Ca2CuO3 (Immm), (112) surface by DFT-r2SCAN => surface formation energy 1.19 J m-2
CdGa4Sb4S (No. 160), H_i by the study of a defect (r2SCAN+rVV10, against HSE06's band edges) => E_f(defect) at E_F = (E_V + E_C)/2 for the most favorable chemical potentials 1.73 eV
UCoAl4 (No. 189) by DFT-r2SCAN => spin polarization of the current (negative for minority spin) 0.00 %, lowest plasma frequency ω_p along any direction 1.41 eV, intraband plasma frequency maximised over crystal directions 1.82 eV, ρλ product 38.6 10⁻¹⁶ Ω m², ρλ figure of merit along the optimum axis 28.2 10⁻¹⁶ Ω m², ρλ along the worst axis 47.4 10⁻¹⁶ Ω m²
SrV2O5 (No. 59) by r2SCAN+rVV10 => mean atomic volume 12.9 Å^3/atom